Simulation summary

We ran AM05 on hexagonal Na2NiCuAs2 in P-6m2 and found that its formation energy per atom is -0.2 eV/atom.
We ran HSE06 hybrid DFT on D022 NbPd3 in I4/mmm and found that its formation energy per atom is -0.6 eV/atom.
We ran optPBE-vdW on NiAs-type ScTe in P63/mmc and found that its formation energy per atom is -1.2 eV/atom.
We ran HSE06 hybrid DFT on tetragonal VGe2 in I4/mmm and found that its formation energy per atom is -0.1 eV/atom.
When tetragonal LaFeGe in P4/nmm is calculated with GGA-PBEsol, the formation energy per atom is -0.5 eV/atom.
When monoclinic Sc2Fe2CoAl in C2/m is calculated with r2SCAN meta-GGA (remark: doubtful: it includes the strain energy of another functional's geometry), the formation energy per atom is -0.3 eV/atom.
When Cu4NiAg in Amm2 is calculated with PET-OMat-S (machine-learned potential), the formation energy per atom is 0.1 eV/atom.
We ran PET-OMat-S (machine-learned potential) on La2Ni4InPb in P2/m (2 + 2 superlattice) and found that its formation energy per atom is -0.4 eV/atom.
When 3R-CuInO2 is calculated with GGA-PBEsol, the formation energy per atom is -1.2 eV/atom.
When rhombohedral NbSeSH in R3m (superlattice period 1 + 1) is calculated with r2SCAN+D3(BJ), the formation energy per atom is -1.0 eV/atom.
When orthorhombic SrCuO2 is calculated with r2SCAN meta-GGA, the formation energy per atom is -1.9 eV/atom.
When ZrTiSe2S2 in Cm (1 + 1 superlattice) is calculated with r2SCAN+D3(BJ), the formation energy per atom is -1.6 eV/atom.